Relaxed structures from a DFT study of these cases, among others:
- the reaction HCl(g) → HCl(surface, split or whole) on a rearranged form of hydroxylated hexagonal La2O3(0001), with OH, after adsorbing 0.8 HCl per nm²
- the removal of one surface atom as H2O(g) on a rearranged form of hydroxylated hexagonal La2O3(0001), with OH, after adsorbing 0.8 HCl per nm²
- the reaction HCl(g) → HCl(surface, split or whole) on a rearranged form of hydroxylated hexagonal La2O3(0001), with OH, after adsorbing 1.7 HCl per nm²
- the removal of one surface atom as H2O(g) on a rearranged form of hydroxylated hexagonal La2O3(0001), with OH, after adsorbing 1.7 HCl per nm²
- the reaction HCl(g) → HCl(surface, split or whole) on a rearranged form of hydroxylated hexagonal La2O3(0001), with OH, after adsorbing 3.3 HCl per nm²
- the removal of one surface atom as LaCl3(g) on a rearranged form of hydroxylated hexagonal La2O3(0001), with OH, after adsorbing 3.3 HCl per nm²
- the removal of one surface atom as H2O(g) on a rearranged form of hydroxylated hexagonal La2O3(0001), with OH, after adsorbing 3.3 HCl per nm²
- the reaction HCl(g) → HCl(surface, split or whole) on a rearranged form of hydroxylated hexagonal La2O3(0001), with OH, after adsorbing 5.0 HCl per nm²

They can include metastable forms and reference structures, such as a clean host or a free molecule. Learned potentials proposed many of the starting structures, and made any amorphous part.

The starting surface (H12La36O60), relaxed in r2SCAN+rVV10 with the first 45 atoms held:
108
Lattice="11.7859 0 0 -5.893 10.2069 0 0 0 32" pbc="T T F"
O 1.963 1.134 2
O 5.891 1.134 2
O 9.82 1.134 2
O -0.001 4.536 2
O 3.927 4.536 2
O 7.856 4.536 2
O -1.966 7.938 2
O 1.963 7.938 2
O 5.891 7.938 2
La -0.001 2.267 2.603
La 3.928 2.267 2.603
La 7.856 2.267 2.603
La -1.965 5.67 2.603
La 1.963 5.67 2.603
La 5.892 5.67 2.603
La -3.93 9.072 2.603
La -0.001 9.072 2.603
La 3.928 9.072 2.603
O 3.926 0 4.106
O 7.855 0 4.106
O 11.784 0 4.106
O 1.962 3.402 4.106
O 5.891 3.402 4.106
O 9.82 3.402 4.106
O -0.002 6.805 4.106
O 3.926 6.805 4.106
O 7.855 6.805 4.106
La 1.96 1.131 5.585
La 5.888 1.131 5.585
La 9.817 1.131 5.585
La -0.005 4.533 5.585
La 3.924 4.533 5.585
La 7.853 4.533 5.585
La -1.969 7.936 5.585
La 1.96 7.936 5.585
La 5.888 7.936 5.585
O -0.004 2.265 6.241
O 3.924 2.265 6.241
O 7.853 2.265 6.241
O -1.968 5.668 6.241
O 1.96 5.668 6.241
O 5.889 5.668 6.241
O -3.933 9.07 6.241
O -0.004 9.07 6.241
O 3.924 9.07 6.241
O 1.886 1.125 8.023
O 5.878 1.066 8.012
O 9.909 1.161 8.027
O 5.889 7.95 7.976
O 3.973 4.561 8.103
O 7.793 4.573 8.087
O -1.919 7.901 8.096
O 1.91 7.908 8.12
O -0.014 4.562 8.262
La 3.885 2.22 8.686
La 7.881 2.216 8.688
La -2.064 5.654 8.726
La 5.885 5.777 8.735
La -3.919 9.051 8.723
La -0.008 9.103 8.688
La 3.922 9.087 8.717
La 0.022 2.267 8.785
La 2.048 5.635 8.763
O 5.901 2.862 10.123
O 2.275 3.207 10.238
O 5.943 9.787 10.208
O -4.06 7.105 10.282
O 4.023 7.263 10.298
O 3.645 0.154 10.357
O 8.151 0.258 10.356
O 9.281 3.239 10.368
H 5.878 3.694 10.658
H -0.076 0.385 10.77
O 0.019 8.699 11.026
O 1.7 5.808 11.116
O -1.643 5.867 11.075
O -0.122 1.966 11.343
O 5.83 5.213 11.268
La 5.785 0.889 11.786
La 8.082 4.74 11.759
La 5.861 7.665 11.798
La 2.141 1.342 11.864
La -0.01 4.473 11.936
La 3.672 4.51 11.884
La 2.052 7.972 11.906
La 9.465 1.392 11.969
La -1.973 7.986 11.981
O 4.107 2.331 12.502
O 7.33 2.603 12.734
O -4.178 9.303 12.75
O 4.316 9.376 12.7
O 0.019 6.783 13.218
O -1.898 3.646 13.32
O 3.875 6.562 13.266
O 7.932 6.597 13.331
O 1.705 3.555 13.355
O 1.696 9.993 13.355
O -1.248 9.751 13.532
H 3.922 9.286 13.576
H 7.37 2.443 13.682
H -4.078 8.994 13.655
H 0.986 9.855 13.997
H 4.155 0.138 14.105
H 2.066 3.416 14.233
H 3.861 6.616 14.224
H 0.002 6.928 14.168
H -1.962 3.75 14.273
H 7.975 6.484 14.284

The starting surface (H12La36O60), relaxed in r2SCAN+rVV10 with the first 45 atoms held:
108
Lattice="11.7859 0 0 -5.893 10.2069 0 0 0 32" pbc="T T F"
O 1.963 1.134 2
O 5.891 1.134 2
O 9.82 1.134 2
O -0.001 4.536 2
O 3.927 4.536 2
O 7.856 4.536 2
O -1.966 7.938 2
O 1.963 7.938 2
O 5.891 7.938 2
La -0.001 2.267 2.603
La 3.928 2.267 2.603
La 7.856 2.267 2.603
La -1.965 5.67 2.603
La 1.963 5.67 2.603
La 5.892 5.67 2.603
La -3.93 9.072 2.603
La -0.001 9.072 2.603
La 3.928 9.072 2.603
O 3.926 0 4.106
O 7.855 0 4.106
O 11.784 0 4.106
O 1.962 3.402 4.106
O 5.891 3.402 4.106
O 9.82 3.402 4.106
O -0.002 6.805 4.106
O 3.926 6.805 4.106
O 7.855 6.805 4.106
La 1.96 1.131 5.585
La 5.888 1.131 5.585
La 9.817 1.131 5.585
La -0.005 4.533 5.585
La 3.924 4.533 5.585
La 7.853 4.533 5.585
La -1.969 7.936 5.585
La 1.96 7.936 5.585
La 5.888 7.936 5.585
O -0.004 2.265 6.241
O 3.924 2.265 6.241
O 7.853 2.265 6.241
O -1.968 5.668 6.241
O 1.96 5.668 6.241
O 5.889 5.668 6.241
O -3.933 9.07 6.241
O -0.004 9.07 6.241
O 3.924 9.07 6.241
O 5.88 1.047 8.01
O 1.891 1.159 8.039
O 9.89 1.182 8.043
O 5.885 7.937 7.963
O 3.973 4.569 8.106
O 7.78 4.575 8.08
O -1.915 7.878 8.119
O 1.944 7.904 8.129
O -0.002 4.561 8.253
La 3.906 2.211 8.678
La 7.85 2.221 8.685
La 5.886 5.784 8.737
La -3.961 9.073 8.747
La 0.001 9.071 8.661
La 3.987 9.116 8.748
La 0 2.248 8.798
La -2.065 5.632 8.753
La 2.042 5.642 8.752
O 5.845 2.774 10.211
O 6.035 9.872 10.248
O 2.488 3.172 10.331
O 9.169 3.261 10.347
O -4.045 7.142 10.309
O 4.044 7.3 10.326
O 3.632 0.129 10.41
O 8.145 0.247 10.394
H 5.874 3.649 10.675
O 0.046 8.663 10.993
O 1.741 5.794 11.143
O -1.669 5.852 11.128
O 5.84 5.188 11.23
O -0.105 2.364 11.334
La 1.917 1.278 11.696
La 5.897 7.827 11.749
La 5.895 0.772 11.761
La 8.056 4.724 11.818
La 9.623 1.422 11.859
La 3.683 4.563 11.869
La -1.997 8.012 11.922
La 2.11 7.989 11.892
La -0.004 4.628 12.172
O 4.152 2.236 12.717
O 7.393 2.504 12.734
O 4.347 9.451 12.799
O -4.081 9.4 12.905
O 3.903 6.597 13.234
O 7.915 6.662 13.321
O 0.069 6.88 13.284
O 1.838 3.538 13.399
O -1.912 3.625 13.391
O 1.68 9.909 13.394
H 7.504 2.227 13.65
H 3.833 9.396 13.614
O -1.124 9.658 13.561
H 4.034 2.215 13.671
H -4.089 8.909 13.731
H 0.948 9.76 14.009
H -1.884 10.073 13.978
H -0.036 7.362 14.11
H 3.891 6.721 14.186
H 9.635 3.608 14.32
H 7.961 6.56 14.275
H 1.931 3.461 14.351

The surface at one coverage (ClH13La36O60), relaxed in r2SCAN+rVV10 with the first 45 atoms held:
110
Lattice="11.7859 0 0 -5.893 10.2069 0 0 0 32" pbc="T T F"
O 1.963 1.134 2
O 5.891 1.134 2
O 9.82 1.134 2
O -0.001 4.536 2
O 3.927 4.536 2
O 7.856 4.536 2
O -1.966 7.938 2
O 1.963 7.938 2
O 5.891 7.938 2
La -0.001 2.267 2.603
La 3.928 2.267 2.603
La 7.856 2.267 2.603
La -1.965 5.67 2.603
La 1.963 5.67 2.603
La 5.892 5.67 2.603
La -3.93 9.072 2.603
La -0.001 9.072 2.603
La 3.928 9.072 2.603
O 3.926 0 4.106
O 7.855 0 4.106
O 11.784 0 4.106
O 1.962 3.402 4.106
O 5.891 3.402 4.106
O 9.82 3.402 4.106
O -0.002 6.805 4.106
O 3.926 6.805 4.106
O 7.855 6.805 4.106
La 1.96 1.131 5.585
La 5.888 1.131 5.585
La 9.817 1.131 5.585
La -0.005 4.533 5.585
La 3.924 4.533 5.585
La 7.853 4.533 5.585
La -1.969 7.936 5.585
La 1.96 7.936 5.585
La 5.888 7.936 5.585
O -0.004 2.265 6.241
O 3.924 2.265 6.241
O 7.853 2.265 6.241
O -1.968 5.668 6.241
O 1.96 5.668 6.241
O 5.889 5.668 6.241
O -3.933 9.07 6.241
O -0.004 9.07 6.241
O 3.924 9.07 6.241
O 1.877 1.136 8.031
O 5.893 1.064 8.016
O 9.898 1.15 8.031
O 5.89 7.96 7.968
O 3.978 4.564 8.096
O 7.8 4.559 8.096
O -1.922 7.911 8.091
O 1.912 7.911 8.106
O -0.015 4.553 8.281
La 3.889 2.215 8.701
La 7.883 2.217 8.699
La 2.051 5.643 8.736
La -2.073 5.665 8.744
La 5.892 5.782 8.735
La -3.922 9.059 8.724
La -0.009 9.098 8.676
La 3.925 9.071 8.714
La 0.002 2.254 8.792
O 5.877 2.827 10.178
O -4.063 7.104 10.219
O 5.906 9.79 10.161
O 2.383 3.221 10.307
O 4.035 7.181 10.271
O 8.131 0.245 10.397
O 3.69 0.269 10.391
O 9.319 3.205 10.375
H 5.884 3.673 10.694
H -0.037 0.361 10.765
O 0.011 8.677 11.011
O -1.671 5.859 11.092
O 1.669 5.852 11.073
O 5.873 5.203 11.264
O -0.048 1.96 11.358
La 5.875 0.817 11.747
La 3.658 4.662 11.816
La 8.1 4.705 11.802
La 5.911 7.655 11.787
La -0.001 4.491 11.932
La 2.057 7.992 11.906
La 2.155 1.377 11.954
La 9.525 1.385 11.995
La -1.969 7.979 12.037
O -4.148 9.254 12.581
O 4.36 9.367 12.649
O 4.305 2.47 12.741
O 7.391 2.551 12.735
O 3.877 6.635 13.247
O 0.031 6.794 13.216
O -1.845 3.617 13.323
O 1.845 3.744 13.275
O 7.913 6.548 13.307
O 1.714 9.975 13.341
O -1.254 9.829 13.445
H -4.159 9.424 13.537
H 4.062 9.218 13.553
H 4.108 2.308 13.675
H 7.381 2.406 13.687
H 1.061 9.876 14.045
H 4.05 0.002 14.115
H 1.909 3.306 14.135
H 3.822 6.553 14.203
H 7.889 6.739 14.248
H 0.059 6.863 14.175
H -1.902 3.695 14.279
Cl 2.2 1.104 14.92

The surface at one coverage (Cl2H14La36O60), relaxed in r2SCAN+rVV10 with the first 45 atoms held:
112
Lattice="11.7859 0 0 -5.893 10.2069 0 0 0 32" pbc="T T F"
O 1.963 1.134 2
O 5.891 1.134 2
O 9.82 1.134 2
O -0.001 4.536 2
O 3.927 4.536 2
O 7.856 4.536 2
O -1.966 7.938 2
O 1.963 7.938 2
O 5.891 7.938 2
La -0.001 2.267 2.603
La 3.928 2.267 2.603
La 7.856 2.267 2.603
La -1.965 5.67 2.603
La 1.963 5.67 2.603
La 5.892 5.67 2.603
La -3.93 9.072 2.603
La -0.001 9.072 2.603
La 3.928 9.072 2.603
O 3.926 0 4.106
O 7.855 0 4.106
O 11.784 0 4.106
O 1.962 3.402 4.106
O 5.891 3.402 4.106
O 9.82 3.402 4.106
O -0.002 6.805 4.106
O 3.926 6.805 4.106
O 7.855 6.805 4.106
La 1.96 1.131 5.585
La 5.888 1.131 5.585
La 9.817 1.131 5.585
La -0.005 4.533 5.585
La 3.924 4.533 5.585
La 7.853 4.533 5.585
La -1.969 7.936 5.585
La 1.96 7.936 5.585
La 5.888 7.936 5.585
O -0.004 2.265 6.241
O 3.924 2.265 6.241
O 7.853 2.265 6.241
O -1.968 5.668 6.241
O 1.96 5.668 6.241
O 5.889 5.668 6.241
O -3.933 9.07 6.241
O -0.004 9.07 6.241
O 3.924 9.07 6.241
O 1.984 1.144 8.002
O 5.841 1.122 7.955
O -1.984 7.857 8.004
O 1.984 7.935 8.008
O 5.888 7.957 8.033
O 9.841 1.153 8.079
O 3.955 4.538 8.079
O 7.836 4.538 8.171
O -0.039 4.552 8.159
La -0.023 9.08 8.649
La 0.048 2.25 8.728
La 7.804 2.174 8.679
La 3.931 2.27 8.678
La -2.003 5.687 8.731
La -3.89 9.064 8.676
La 3.914 9.063 8.713
La 2.014 5.704 8.771
La 5.84 5.739 8.77
O 2.029 3.174 9.974
O 0.42 0.095 10.123
O 5.969 2.937 10.123
O 0.189 7.114 10.095
O 3.898 7.064 10.056
O -4.068 7.157 10.312
O 1.478 10.082 10.314
O -1.846 9.847 10.351
O 9.153 2.927 10.601
H 1.961 3.908 10.643
H -0.317 6.478 10.641
H 5.715 3.707 10.683
H 5.505 10.151 10.691
H -1.668 3.037 10.847
O -1.736 5.629 11.267
O 5.701 5.249 11.402
O 4.221 9.515 11.445
O -0.284 2.61 11.572
O 1.952 5.312 11.575
La 5.815 7.704 11.732
La 2.162 7.926 11.661
La 5.709 0.87 11.791
La -2.218 7.963 11.851
La 1.727 1.488 12.001
La 7.912 4.64 11.978
O 3.885 2.308 12.094
La 9.527 1.241 12.5
O -4.192 9.341 12.55
La 3.862 4.525 12.724
La -0.068 4.725 12.687
O 7.302 2.395 12.828
O 0.049 7.235 12.994
O 7.845 6.729 13.221
O 3.911 7.021 13.245
O 1.853 9.795 13.217
H -4.316 9.26 13.505
O -1.249 9.611 13.453
O -2.133 3.765 13.639
H -0.098 7.932 13.65
H 7.004 2.687 13.707
O 1.776 3.444 13.767
H 7.601 6.491 14.124
H 3.947 7.405 14.127
H 1.428 9.737 14.078
H -1.766 10.027 14.148
Cl -0.136 0.788 14.414
H 9.298 3.736 14.534
H 1.571 2.971 14.581
Cl 6.078 4.489 14.69

The surface at one coverage (Cl4H16La36O60), relaxed in r2SCAN+rVV10 with the first 45 atoms held:
116
Lattice="11.7859 0 0 -5.893 10.2069 0 0 0 32" pbc="T T F"
O 1.963 1.134 2
O 5.891 1.134 2
O 9.82 1.134 2
O -0.001 4.536 2
O 3.927 4.536 2
O 7.856 4.536 2
O -1.966 7.938 2
O 1.963 7.938 2
O 5.891 7.938 2
La -0.001 2.267 2.603
La 3.928 2.267 2.603
La 7.856 2.267 2.603
La -1.965 5.67 2.603
La 1.963 5.67 2.603
La 5.892 5.67 2.603
La -3.93 9.072 2.603
La -0.001 9.072 2.603
La 3.928 9.072 2.603
O 3.926 0 4.106
O 7.855 0 4.106
O 11.784 0 4.106
O 1.962 3.402 4.106
O 5.891 3.402 4.106
O 9.82 3.402 4.106
O -0.002 6.805 4.106
O 3.926 6.805 4.106
O 7.855 6.805 4.106
La 1.96 1.131 5.585
La 5.888 1.131 5.585
La 9.817 1.131 5.585
La -0.005 4.533 5.585
La 3.924 4.533 5.585
La 7.853 4.533 5.585
La -1.969 7.936 5.585
La 1.96 7.936 5.585
La 5.888 7.936 5.585
O -0.004 2.265 6.241
O 3.924 2.265 6.241
O 7.853 2.265 6.241
O -1.968 5.668 6.241
O 1.96 5.668 6.241
O 5.889 5.668 6.241
O -3.933 9.07 6.241
O -0.004 9.07 6.241
O 3.924 9.07 6.241
O 1.963 1.153 7.989
O 5.89 1.159 7.985
O 3.94 4.539 8.049
O -0.008 4.589 8.048
O -1.981 7.867 7.987
O 1.948 7.936 8.018
O 9.834 1.106 8.074
O 7.852 4.589 8.084
O 5.875 7.915 8.08
La 3.931 2.229 8.687
La 0.012 2.284 8.665
La 7.86 2.269 8.675
La -1.962 5.664 8.703
La 2.013 5.688 8.707
La 3.9 9.002 8.719
La -3.882 9.076 8.682
La -0.073 9.073 8.664
La 5.839 5.669 8.772
O 5.941 3.14 9.998
O -1.914 3.349 10.007
O 1.885 3.33 9.991
O 3.82 6.894 10.073
O -1.949 10.122 10.22
O 1.561 10.203 10.168
O 0.406 0.068 10.254
O -0.01 7.289 10.336
O -3.928 7.325 10.351
H 2.63 3.23 10.647
H 8.297 0.005 10.684
H 5.928 3.818 10.72
H -1.935 4.022 10.747
H 5.422 10.191 10.714
H 8.728 2.658 11.194
H -0.766 2.669 11.296
H 1.653 4.534 11.3
O 3.92 9.534 11.288
O 3.713 2.584 11.674
La -1.998 7.678 11.746
La 1.964 7.746 11.712
La 5.797 7.665 11.747
La 5.729 1.196 11.794
O 5.899 5.217 11.776
O 8.107 2.352 11.885
O -1.987 5.215 11.928
La 1.961 1.106 11.969
O 1.789 5.189 12.016
O -0.249 2.401 12.081
La 4.063 4.502 13.023
O 1.453 9.89 12.992
O -2.024 9.964 12.983
La 9.738 0.798 13.089
O 3.819 6.99 13.148
O -4.03 7.172 13.142
O -5.586 9.829 13.142
La 7.794 4.585 13.156
O 0.065 7.135 13.235
La -0.295 4.623 13.332
O 5.891 2.779 13.598
H 1.359 9.65 13.923
H -2.012 9.924 13.948
H 3.865 7.452 14.007
H -3.972 7.328 14.094
H -0.127 7.451 14.126
H -5.457 9.583 14.067
O 9.648 3.056 14.2
Cl 1.915 2.821 14.439
H 5.865 2.719 14.56
H 9.613 3.205 15.153
Cl 5.823 5.359 15.189
Cl -2.033 5.922 15.224
Cl 3.63 9.357 15.306

The surface at one coverage (Cl4H16La36O60), relaxed in r2SCAN+rVV10 with the first 45 atoms held:
116
Lattice="11.7859 0 0 -5.893 10.2069 0 0 0 32" pbc="T T F"
O 1.963 1.134 2
O 5.891 1.134 2
O 9.82 1.134 2
O -0.001 4.536 2
O 3.927 4.536 2
O 7.856 4.536 2
O -1.966 7.938 2
O 1.963 7.938 2
O 5.891 7.938 2
La -0.001 2.267 2.603
La 3.928 2.267 2.603
La 7.856 2.267 2.603
La -1.965 5.67 2.603
La 1.963 5.67 2.603
La 5.892 5.67 2.603
La -3.93 9.072 2.603
La -0.001 9.072 2.603
La 3.928 9.072 2.603
O 3.926 0 4.106
O 7.855 0 4.106
O 11.784 0 4.106
O 1.962 3.402 4.106
O 5.891 3.402 4.106
O 9.82 3.402 4.106
O -0.002 6.805 4.106
O 3.926 6.805 4.106
O 7.855 6.805 4.106
La 1.96 1.131 5.585
La 5.888 1.131 5.585
La 9.817 1.131 5.585
La -0.005 4.533 5.585
La 3.924 4.533 5.585
La 7.853 4.533 5.585
La -1.969 7.936 5.585
La 1.96 7.936 5.585
La 5.888 7.936 5.585
O -0.004 2.265 6.241
O 3.924 2.265 6.241
O 7.853 2.265 6.241
O -1.968 5.668 6.241
O 1.96 5.668 6.241
O 5.889 5.668 6.241
O -3.933 9.07 6.241
O -0.004 9.07 6.241
O 3.924 9.07 6.241
O 1.96 1.109 7.963
O 5.89 1.094 8.043
O 9.836 1.111 8.033
O 7.862 4.524 7.964
O -0.025 4.576 8.037
O 3.91 4.554 7.985
O 1.961 7.931 8.072
O 5.921 7.959 8.107
O -1.992 7.957 8.156
La 0.029 2.304 8.645
La 3.895 2.313 8.675
La 7.855 2.267 8.67
La -2.008 5.641 8.697
La 1.964 5.61 8.732
La 5.88 5.644 8.688
La 0.012 9.066 8.69
La 3.938 9.052 8.719
La -3.948 9.144 8.777
O 5.868 3.457 9.938
O 8.026 0.045 10.044
O 1.989 3.229 10.049
O 3.79 6.762 10.007
O 9.671 3.374 10.051
O 3.648 0.278 10.202
O 0.257 0.427 10.194
O 7.837 6.275 10.163
O 0.092 6.94 10.185
H 7.203 0.108 10.592
H 4.512 0.153 10.679
H 6.397 3.054 10.675
H -1.412 3.578 10.706
H -4.071 7.127 10.681
H 5.65 9.943 10.693
H -0.284 6.292 10.815
H 4.277 6.474 10.797
H 0.679 3.327 10.986
H 4.714 3.103 11.29
H 2.125 4.602 11.291
O -4.041 8.536 11.42
O 4.351 9.136 11.378
O -0.051 9.638 11.366
O -0.016 3.066 11.669
O 7.523 2.489 11.791
La 2.049 1.43 11.898
O 2.057 5.345 11.946
La 2.113 8.178 11.878
La 9.698 1.193 11.956
O -1.663 5.708 12.002
O 4.287 2.722 12.085
La -1.821 8.11 12.073
La 7.884 4.754 12.202
O 5.728 5.797 12.307
La 5.918 8.143 12.78
La 6.135 1.113 13.024
O 2.225 10.161 13.058
O 0.11 0.434 13.254
La 0.054 4.84 13.308
O 3.763 0.052 13.369
La 3.953 4.789 13.43
O 0.249 7.391 13.417
O 3.691 7.283 13.639
O 1.985 3.033 13.77
H 0.084 0.916 14.088
Cl 9.702 3.133 14.227
H -2.518 10.1 14.237
Cl -3.531 7.06 14.312
H 0.52 7.517 14.335
H 3.228 7.389 14.481
H 1.979 2.891 14.723
Cl 6.156 3.511 14.783
Cl 1.911 5.567 15.532

The surface at one coverage (Cl6H18La36O60), relaxed in r2SCAN+rVV10 with the first 45 atoms held:
120
Lattice="11.7859 0 0 -5.893 10.2069 0 0 0 32" pbc="T T F"
O 1.963 1.134 2
O 5.891 1.134 2
O 9.82 1.134 2
O -0.001 4.536 2
O 3.927 4.536 2
O 7.856 4.536 2
O -1.966 7.938 2
O 1.963 7.938 2
O 5.891 7.938 2
La -0.001 2.267 2.603
La 3.928 2.267 2.603
La 7.856 2.267 2.603
La -1.965 5.67 2.603
La 1.963 5.67 2.603
La 5.892 5.67 2.603
La -3.93 9.072 2.603
La -0.001 9.072 2.603
La 3.928 9.072 2.603
O 3.926 0 4.106
O 7.855 0 4.106
O 11.784 0 4.106
O 1.962 3.402 4.106
O 5.891 3.402 4.106
O 9.82 3.402 4.106
O -0.002 6.805 4.106
O 3.926 6.805 4.106
O 7.855 6.805 4.106
La 1.96 1.131 5.585
La 5.888 1.131 5.585
La 9.817 1.131 5.585
La -0.005 4.533 5.585
La 3.924 4.533 5.585
La 7.853 4.533 5.585
La -1.969 7.936 5.585
La 1.96 7.936 5.585
La 5.888 7.936 5.585
O -0.004 2.265 6.241
O 3.924 2.265 6.241
O 7.853 2.265 6.241
O -1.968 5.668 6.241
O 1.96 5.668 6.241
O 5.889 5.668 6.241
O -3.933 9.07 6.241
O -0.004 9.07 6.241
O 3.924 9.07 6.241
O 1.934 1.156 8.005
O -0.001 4.492 8.043
O 3.936 4.49 8.044
O 7.798 4.586 8.003
O -1.899 7.954 7.972
O 5.889 1.109 8.084
O 9.858 1.144 8.052
O 5.848 7.9 8.082
O 1.956 7.995 8.101
La 3.908 2.195 8.696
La 0.012 2.258 8.731
La 7.865 2.306 8.698
La 1.955 5.638 8.678
La 5.845 5.64 8.709
La -1.983 5.686 8.659
La -3.893 9.025 8.706
La -0.037 9.066 8.697
La 3.956 9.088 8.77
O 1.993 3.35 10.053
O 9.368 3.674 10.12
O 3.6 6.82 10.058
O 3.487 0.006 10.231
O 6.08 3.39 10.194
O 0.037 6.722 10.159
O -3.417 6.93 10.201
O -5.601 10.146 10.157
O 8.308 0.481 10.385
H -1.721 3.308 10.707
H 2.723 3.49 10.705
H 4.377 6.799 10.658
H 1.604 10.182 10.656
H 5.323 3.479 10.815
H -0.212 6.054 10.834
H 5.598 9.726 10.827
H 6.799 6.941 10.855
O 0.268 9.375 11.092
O 6.022 6.446 11.24
O -0.44 2.331 11.364
H 1.413 4.72 11.581
La 2.006 1.206 11.775
O 3.935 2.8 11.828
La -1.775 8.021 11.753
O 4.239 8.956 11.798
H -0.135 3.04 11.944
La 8.039 5.001 11.926
La 2.043 7.868 11.963
La 5.784 1.194 12.238
O -1.556 5.566 12.205
O 1.677 5.362 12.257
La 9.749 0.884 12.629
O 7.781 2.632 12.695
O -2.132 10.099 13.012
O -3.739 7.359 13.051
O 0.456 0.087 13.261
La 5.678 7.882 13.288
O 1.727 10.012 13.318
O 0.138 7.551 13.436
O 1.453 2.942 13.551
O 3.553 6.736 13.626
H 7.759 2.762 13.657
La 3.515 4.226 13.654
H -3.333 7.206 13.937
La -0.238 5.209 14.03
H -2.171 10.176 13.975
H 0.431 0.301 14.203
H -0.008 8.118 14.203
H 1.057 2.502 14.313
Cl 6.254 5.106 14.277
H 1.892 9.907 14.266
H 3.256 6.94 14.527
Cl -1.602 2.824 14.751
Cl 4.961 1.996 14.876
Cl 4.163 9.45 15.177
Cl -2.062 6.684 15.513
Cl 1.992 5.213 15.87

The surface at one coverage (Cl6H18La36O60), relaxed in r2SCAN+rVV10 with the first 45 atoms held:
120
Lattice="11.7859 0 0 -5.893 10.2069 0 0 0 32" pbc="T T F"
O 1.963 1.134 2
O 5.891 1.134 2
O 9.82 1.134 2
O -0.001 4.536 2
O 3.927 4.536 2
O 7.856 4.536 2
O -1.966 7.938 2
O 1.963 7.938 2
O 5.891 7.938 2
La -0.001 2.267 2.603
La 3.928 2.267 2.603
La 7.856 2.267 2.603
La -1.965 5.67 2.603
La 1.963 5.67 2.603
La 5.892 5.67 2.603
La -3.93 9.072 2.603
La -0.001 9.072 2.603
La 3.928 9.072 2.603
O 3.926 0 4.106
O 7.855 0 4.106
O 11.784 0 4.106
O 1.962 3.402 4.106
O 5.891 3.402 4.106
O 9.82 3.402 4.106
O -0.002 6.805 4.106
O 3.926 6.805 4.106
O 7.855 6.805 4.106
La 1.96 1.131 5.585
La 5.888 1.131 5.585
La 9.817 1.131 5.585
La -0.005 4.533 5.585
La 3.924 4.533 5.585
La 7.853 4.533 5.585
La -1.969 7.936 5.585
La 1.96 7.936 5.585
La 5.888 7.936 5.585
O -0.004 2.265 6.241
O 3.924 2.265 6.241
O 7.853 2.265 6.241
O -1.968 5.668 6.241
O 1.96 5.668 6.241
O 5.889 5.668 6.241
O -3.933 9.07 6.241
O -0.004 9.07 6.241
O 3.924 9.07 6.241
O 5.877 1.143 8.012
O 9.808 1.115 7.998
O 3.943 4.536 7.995
O 7.823 4.535 7.977
O -1.929 7.926 8.046
O 1.937 7.927 8.044
O 5.89 7.91 7.974
O 1.955 1.161 8.053
O 0.026 4.55 8.105
La -0.019 9.128 8.636
La 3.902 2.279 8.659
La 7.886 2.296 8.667
La -2.045 5.615 8.723
La 2.022 5.638 8.662
La 5.92 5.694 8.7
La -3.959 9.047 8.72
La 3.979 9.07 8.659
La -0.093 2.219 8.789
O 9.69 3.391 9.931
O 5.894 10.101 9.942
O 5.872 3.438 10.024
O 3.997 6.797 10.033
O 7.842 6.772 10.047
O 7.83 0.024 10.062
O -1.958 10.154 10.108
O 2.266 3.559 10.227
H 1.418 3.174 10.551
H 5.9 2.767 10.725
Cl 0.104 6.907 10.675
H 3.452 7.209 10.725
H 2.079 9.514 10.712
H 3.964 0.55 10.866
H 9.16 0.664 11.224
H 7.039 4.137 11.2
H 6.982 1.012 11.263
H 5.274 7.52 11.294
H -2.855 9.389 11.516
O 0.296 2.46 11.639
H 4.6 4.648 11.559
H 1.805 7.789 11.803
O 9.562 0.821 12.1
H 4.987 1.45 12.146
O 6.628 1.453 12.071
O 7.472 4.328 12.06
O 2.571 8.315 12.085
H -0.484 8.997 12.142
La 0.123 0.107 12.157
La -1.918 3.36 12.192
O 5.578 7.742 12.197
La -3.848 6.726 12.281
O -3.381 9.197 12.326
O 4.102 1.683 12.536
O 4.442 4.633 12.516
O -1.826 5.676 12.677
La 2.185 3.367 12.781
O -0.322 9.003 13.096
O 1.879 5.61 13.186
La 3.792 6.775 13.598
La 6.081 3.225 13.676
La 1.961 10.166 13.661
La -0.098 6.547 13.794
O 1.601 1.12 14.008
La 3.719 0.051 14.215
O 8.357 2.434 14.214
H 1.064 1.478 14.727
Cl -0.216 3.714 14.745
Cl 4.61 9.507 14.785
Cl 6.371 5.855 14.862
O 1.84 7.946 14.889
O 5.92 0.922 14.962
H 8.901 2.669 14.975
Cl 3.703 3.222 15.401
Cl -2.313 7.703 15.437
H 1.993 8.034 15.836
H 5.981 1.205 15.881
